Computed values

* Ba/Ta co-doped tetragonal ZrO2 (P42/nmc) with 6.25% Ba and 12.5% Ta on the cation sites, stress-free, Zr26Ta4Ba2O64 SQS supercell, one configuration: r2SCAN+rVV10 (remark: not checked against measurements; the tetragonal cell is distorted, and is tetragonal only on average) Hill-averaged bulk modulus 209 GPa, GH 77 GPa
* Pca2₁ Hf0.5Zr0.5O2 with 18.8% Pr on cation sites, compensated by vacancies on 4.69% of O sites, stress-free, Hf13Zr13Pr6O61 SQS supercell, one configuration: DFT-r2SCAN (remark: not checked against measurements; the polar phase is strongly distorted) Hill-averaged bulk modulus 188 GPa, GH 84 GPa
* polar orthorhombic (Pca21) ZrO2 with Y on 6.25% of the cation sites and W on 3.12% of the cation sites, stress-free, one quasi-random Zr29Y2WO64 cell: DFT (LDA) (remark: not checked against measurements) Hill-averaged bulk modulus 217 GPa, GH 106 GPa
* polar orthorhombic (Pca21) ZrO2 with Y on 3.12% of the cation sites and H on 1.56% of the anion sites, stress-free, one quasi-random Zr31YO63H cell: DFT-PBEsol (remark: not checked against measurements) Hill-averaged bulk modulus 205 GPa, GH 101 GPa
* Pca2₁ Hf0.75Zr0.25O2 with 6.25% Gd on cation sites, compensated by vacancies on 1.56% of O sites, stress-free, Hf23Zr7Gd2O63 SQS supercell, one configuration: DFT (LDA) (remark: not checked against measurements) Hill-averaged bulk modulus 225 GPa, GH 107 GPa
* polar o-HfO2 co-doped with cation-site La (3.12%) and anion-site H (1.56%), stress-free, Hf31LaO63H SQS supercell, one configuration: r2SCAN+rVV10 (remark: not checked against measurements) Hill-averaged bulk modulus 221 GPa, GH 116 GPa
* polar o-ZrO2 co-doped with cation-site Y (6.25%) and anion-site Cl (3.12%), stress-free, Zr30Y2O62Cl2 SQS supercell, one configuration: DFT-HSE06 (remark: not checked against measurements) Hill-averaged bulk modulus 182 GPa, GH 98 GPa
* Pca2₁ HfO2 with 6.25% Tb on cation sites, compensated by vacancies on 1.56% of O sites, stress-free, Hf30Tb2O63 SQS supercell, one configuration: DFT-HSE06 (remark: not checked against measurements) Hill-averaged bulk modulus 210 GPa, GH 107 GPa
* polar Pca2₁ HfO2 with cation-site fractions of 12.5% La and 6.25% Mo, stress-free, Hf26La4Mo2O64 SQS supercell, one configuration: DFT-r2SCAN (remark: not checked against measurements; uncertain, as one strain is very soft) Hill-averaged bulk modulus 157 GPa, GH 80 GPa
* polar orthorhombic (Pca21) Hf0.5Zr0.5O2 with Sc on 9.38% of the cation sites and V on 9.38% of the cation sites, stress-free, one quasi-random Hf13Zr13Sc3V3O64 cell: DFT-r2SCAN (remark: not checked against measurements; uncertain, as one strain is very soft) Hill-averaged bulk modulus 170 GPa, GH 71 GPa
* Gd,Si-codoped polar orthorhombic (Pca2_1) Hf0.5Zr0.5O2 with Gd on 12.5% and Si on 6.25% of the cation sites and compensating vacancies on 3.12% of the O sites, stress-free, Hf13Zr13Gd4Si2O62 SQS supercell, one configuration: DFT (LDA) (remark: not checked against measurements; a more distorted form of the stress-free polar phase is lower) Hill-averaged bulk modulus 200 GPa, GH 86 GPa
* Pca2₁ Hf0.75Zr0.25O2 with 6.25% Ca on cation sites, compensated by vacancies on 3.12% of O sites, stress-free, Hf23Zr7Ca2O62 SQS supercell, one configuration: DFT-PBEsol (remark: not checked against measurements) Hill-averaged bulk modulus 205 GPa, GH 97 GPa
* Pca2₁ Hf0.75Zr0.25O2 with 3.12% Mg on cation sites, compensated by vacancies on 1.56% of O sites, stress-free, Hf23Zr8MgO63 SQS supercell, one configuration: DFT-r2SCAN (remark: not checked against measurements) Hill-averaged bulk modulus 210 GPa, GH 108 GPa
* (Y, P) co-doped monoclinic HfO2 (P21/c) with 6.25% Y and 6.25% P on the cation sites, stress-free, Hf28Y2P2O64 SQS supercell, one configuration: r2SCAN+rVV10 (remark: not checked against measurements) Hill-averaged bulk modulus 189 GPa, GH 86 GPa
* polar Pca2₁ HfO2 with cation-site fractions of 3.12% Ba and 6.25% Ta, stress-free, Hf29Ta2BaO64 SQS supercell, one configuration: DFT (LDA) (remark: not checked against measurements) Hill-averaged bulk modulus 223 GPa, GH 112 GPa
* HfO2 (tetragonal, P42/nmc) with [La] = 6.25% of cation sites, compensating [V_O] = 1.56% of O sites and the dopants filling consecutive cation planes normal to the FE-phase b axis one by one, no applied stress or strain, modeled with a Hf30La2O63 cell: r2SCAN+rVV10 (remark: not checked against measurements; the tetragonal cell is distorted, and is tetragonal only on average) Hill-averaged bulk modulus 221 GPa, GH 84 GPa
* polar Pca2₁ HfO2 with cation-site fractions of 6.25% Si and 6.25% Sn, stress-free, Hf28Si2Sn2O64 SQS supercell, one configuration: r2SCAN+rVV10 (remark: not checked against measurements; the polar phase is strongly distorted; uncertain, as one strain is very soft) Hill-averaged bulk modulus 161 GPa, GH 69 GPa
* polar orthorhombic (Pca21) Hf0.75Zr0.25O2 with Ge on 3.12% of the cation sites, stress-free, one quasi-random Hf23Zr8GeO64 cell: DFT-HSE06 (remark: not checked against measurements) Hill-averaged bulk modulus 200 GPa, GH 107 GPa
* Pca2₁ HfO2 with 12.5% Ho on cation sites, compensated by vacancies on 3.12% of O sites, stress-free, Hf28Ho4O62 SQS supercell, one configuration: DFT-PBEsol (remark: not checked against measurements) Hill-averaged bulk modulus 203 GPa, GH 87 GPa
* polar orthorhombic (Pca21) Hf0.75Zr0.25O2 with Ba on 6.25% of the cation sites and compensating vacancies on 3.12% of the O sites, stress-free, one quasi-random Hf23Zr7Ba2O62 cell: DFT-r2SCAN (remark: not checked against measurements) Hill-averaged bulk modulus 184 GPa, GH 98 GPa
* polar Pca2₁ HfO2 with cation-site fractions of 6.25% Mg and 12.5% Nb, stress-free, Hf26Nb4Mg2O64 SQS supercell, one configuration: DFT-PBEsol (remark: not checked against measurements) Hill-averaged bulk modulus 200 GPa, GH 104 GPa
* polar Pca2₁ ZrO2 with cation-site fractions of 12.5% La and 6.25% W, stress-free, Zr26La4W2O64 SQS supercell, one configuration: r2SCAN+rVV10 (remark: not checked against measurements) Hill-averaged bulk modulus 176 GPa, GH 82 GPa
* polar orthorhombic Pca21 phase of HfO2 with sulfur on 1.56% of the anion sites, no applied stress or strain, modeled with a Hf32O63S cell: DFT-PBEsol (remark: not checked against measurements) Hill-averaged bulk modulus 215 GPa, GH 110 GPa
* Sc-substituted m-phase Hf0.25Zr0.75O2 (P21/c) with a Sc cation fraction of 12.5% and a compensating O-vacancy fraction of 3.12%, stress-free, Zr21Hf7Sc4O62 SQS supercell, one configuration: r2SCAN+rVV10 (remark: not checked against measurements) Hill-averaged bulk modulus 182 GPa, GH 89 GPa